First-principles data

Compound  Space group  System  Functional  Electronic density of states near the Fermi level (within about 0.4 eV) [states/eV per atom]
Pb2AgCu3S4Se2  P1  keeping the Cu3AgSn2S4Se2 lattice  LDA  0.558
NiIr7Ge4  C2/m  -  GGA-PBEsol  0.597
skutterudite Os4LaAs12  -  -  r²SCAN  0.581
MoW2SiC4  P3m1  -3% (0001) biaxial strain  HSE  0.360